Computed values

orthorhombic BaAuSi (Pmma) / PET-OMAD-S (machine-learned potential) / min. optical phonon freq. at Γ (imag. as negative) 49.34 1/cm